First-principles data

bare MgO(100), etch step F2(g) → F (on 1 Mg and 1 O) + F (on 1 Mg) (F2 breaking its F-F bond), 1.41 nm² cell / r²SCAN+rVV10 (remark: not checked against measurements) / energy change on forming the product from the separated reactants: -1.54 eV
a-Si:H with 10 at.% H (H12Si108 model), reaction Si-Si + HF → Si-F + H-Si of one molecule with one Si-Si bond, at one 2.43 Å bond picked for a low product, with the attacked Si bonded to 4 Si, and the leaving Si to 4 Si at angles of 62°, 91° and 119° to the bond / r²SCAN+rVV10 (remark: a learned potential made the glass; the highest of 2 saddles) / theoretical Γ-point band gap of the cell at the transition state: 1.14 eV
a-Si3N4 with 4.3 NH2/nm² and 4.3 NH/nm², F atom (bonded to Si of the surface; the higher in binding energy of 2 such) of reacted F2 (split into 2 × F (on Si)), adsorbed at a surface density of 0.86 × 10¹⁴ per cm² / HSE06 ΔSCF on r²SCAN+rVV10 geometries (remark: its lab check passed, but had no case like this; one small patch, and a learned potential made the glass; the surface is metastable, as it has a lower form; other products may be lower) / F 1s BE (vs. E_vac of the adsorbate-free surface, one-point calibration to experiment): 689.95 eV
Cu(111) (clean surface), RuO4 adsorbed on a full inhibitor layer of butanoic acid (bound by nPrCOOH → C4H7O2* + ½ H2; 6.1 per nm²), supercell area of 1.48 nm² / transition-state theory on rev-vdW-DF2//r²SCAN+rVV10 (remark: not checked against measurements; it binds more strongly between the inhibitors; the adsorbed precursor is ionized, so this holds only at about one per cell; with estimated vibrations) / Arrhenius E_des for intact molecular desorption at 250 °C: 0.44 eV / log10(k_des/s⁻¹) for molecular desorption at 150 °C: 10.2 / log10(k_des/s⁻¹) for molecular desorption at 250 °C: 11.2 / log10(k_des/s⁻¹) for molecular desorption at 350 °C: 11.8
Ru(0001) (clean surface), reaction [C6H15O3Si]* + Ru(tmm)(CO)3 → [C6H15O3Si]Ru(tmm)(CO)2* + CO (Ru(tmm)(CO)3 = tricarbonyl(trimethylenemethane)ruthenium) at a full inhibitor layer of trimethoxy(propyl)silane (bound by Si(nPr)(OMe)3 → SiC6H15O3* + ½ H2; 1.9 per nm²), 1.57 nm² surface unit cell, gas-phase pressure of 10 Pa / transition-state theory on rev-vdW-DF2//r²SCAN+rVV10 (remark: not checked against measurements; an unconfirmed saddle; with estimated vibrations) / base-10 logarithm of the unimolecular rate constant from the adsorbed state in s⁻¹ at 250 °C: -4.9
H loss from SiH2OC(CH3)(CHC(CH3)(O))* to form SiHOC(CH3)(CHC(CH3)(O))* + H* on IrSi(011) (Si-terminated, axis convention b < a < c) / rev-vdW-DF2 (remark: this method missed its lab check) / energy barrier for the surface reaction from the adsorbed initial state: 0.15 eV
gas-phase reaction Cu(thd)2 + H2O → Cu(OH)(thd) + Hthd, thd: 2,2,6,6-tetramethyl-3,5-heptanedionato / ωB97M(2)//PBE0-D3(BJ) (remark: not checked against measurements) / reaction enthalpy at 298 K: 109.6 kJ mol⁻¹
Ge, C–Sb defect pair (CGe–SbGe), using measured cell parameters, net charge +1 / r²SCAN / Ge Bader charge averaged over 3 atoms located 2.7 Å from the center of the defect: 0.33 e / Ge Bader charge averaged over 3 atoms located 3.3 Å from the center of the defect: -0.01 e / Ge Bader charge averaged over 5 atoms located 4.0 Å from the center of the defect: -0.01 e / Ge Bader charge averaged over 3 atoms located 4.8 Å from the center of the defect: -0.01 e / Ge Bader charge averaged over 2 atoms located 5.2 Å from the center of the defect: 0.00 e
Cd3Y (Fm-3m, cubic) / RPBE + Boltzmann transport with electron-phonon scattering (remark: the same calculation in r2SCAN missed its lab check on Hall coefficients for a constant mean free path) / ordinary low-field Hall coefficient RH at 295 K (negative for electrons): -5.02 ×10⁻¹⁰ m³/C / phonon-limited Hall mobility μH at 295 K: 30 cm²/(V s)
clean TiN(100), reaction CF3C2H4SH → C3H4F3S* + H* (by S-H scission, with the H going to the surface's N), supercell area of 1.16 nm² / rev-vdW-DF2//r²SCAN+rVV10 (remark: not checked against measurements) / adsorbed-product state energy with respect to the isolated reactants: -0.92 eV
amorphous silicon oxycarbide with 9% C and no H (modelled as Si42C10O64), reaction Si-C + HF → Si-F + H-C of one molecule with one Si-C bond, at one 1.89 Å bond picked as typical, with the attacked Si bonded to 3 O and 1 C, and the leaving C to 4 Si at angles of 107°, 114° and 117° to the bond / rev-vdW-DF2 on r²SCAN+rVV10 geometries (remark: the same calculation in r2SCAN+rVV10 missed its lab check on reaction energies; the glass is a bond-switching model) / reaction energy relative to the gas-phase molecule and the pristine glass (negative = exothermic): 0.52 eV
CoI on Co(0001) / rev-vdW-DF2 / nearest-neighbor distance from adsorbate Co to surface Co: 2.23 Å / shortest interfacial I–Co bond, adsorbate I to surface Co: 2.70 Å / intra-adsorbate Co–I bond length: 2.71 Å
dissociation of gas-phase SeCl3⁺ into SeCl2⁺ and Cl / ωB97M-V//ωB97X-D3(BJ) (remark: not checked against measurements) / dissociation energy at 0 K: 2.23 eV
GeAsSe (Pnna, orthorhombic), interstitial Co atom (Co_i) / r²SCAN+rVV10 / nearest-neighbour distance dNN of Co (neighbour: Se), charge +2: 2.44 Å / nearest-neighbour distance dNN of Co (neighbour: As), charge +1: 2.37 Å / nearest-neighbour distance dNN of Co (neighbour: Ge), charge 0: 2.27 Å / nearest-neighbour distance dNN of Co (neighbour: Ge), charge -1: 2.34 Å
GaN (P6_3mc, hexagonal), ordered substitutional alloy with In occupying 1/2 of the Ga sites, wurtzite phase, neutral P3m1 GaInN2 cell with complete (0001) layers of In, sheared on the (10-10) plane in the [-12-10] direction, remaining stresses relaxed to zero / RPBE / true (Cauchy) shear stress when sheared by 1.4%: 0.94 GPa / true (Cauchy) shear stress when sheared by 3.5%: 2.34 GPa / true (Cauchy) shear stress when sheared by 7%: 4.58 GPa / true (Cauchy) shear stress when sheared by 10.5%: 6.60 GPa / true (Cauchy) shear stress when sheared by 14%: 8.37 GPa / true (Cauchy) shear stress when sheared by 17.5%: 9.80 GPa
Al(CH2CHCH2)(N(CH3)2) on the Al/Ir termination of IrAl(110) / RPBE//rev-vdW-DF2 (remark: the same calculation in rev-vdW-DF2 missed its lab check) / energy of formation from Al(s), CH4(g), NH3(g) and H2(g): 4.15 eV